First-principles data

* Ag2GaAl4 (R-3m, rhombohedral), substitutional Zn impurity at the Ag site, 1/8 substitution: DFT-HSE06 ΔE_sub 0.29 eV